First-principles data

InCu3O2 in R-3m by PBEsol -> bulk modulus B_0 58 GPa
Ir4In5Ga3 in P-43m, Cd substituting for Ga, 1 in 6 by r2SCAN -> a-axis lattice constant 6.216 angstrom, ⟨d_NN⟩ (dopant site, 4-fold coordination) 2.770 angstrom, relative variation of the volume per atom 1.226 %